Computed values

formula  space group  system  theory  remark  result
Sc₂ZrAg  No. 225  (111) slab  r2SCAN  -  E_vac − EF 3.39 eV
Cu₁₆Zn₇CrSn₈S₃₂  No. 5  -  HSEsol  -  average volume per atom 19.6 Å³/atom
In23Se28  Cm  -  r2SCAN+rVV10  -  net spin moment 0.00 μB per atom
Y3InN2  P63/mmc  (10-10) surface  r2SCAN+rVV10  -  E_vac − EF 2.97 eV
BaDyFe₄O₇  No. 1  F in an interstitial position (Fᵢ)  r2SCAN+U  4f moments left out  interstitial fluorine binding energy 3.80 eV; ΔV on adding one F atom 8.7 Å3; change in total magnetization of the cell upon insertion of one F atom -1 μ_B
TiS₅  No. 63  -  rev-vdW-DF2  -  average volume per atom 20.2 Å³/atom
SrPt₃Ag₂  No. 191  -  r2SCAN  -  ρ_calc 12.60 g/cm^3; formation energy with respect to competing phases 54 meV per atom; cohesive energy Ec 4.56 eV atom⁻¹; DOS at the Fermi level 0.31 per eV per atom
LaAgCdAs₂  No. 156  -  r2SCAN  -  bulk modulus K 70 GPa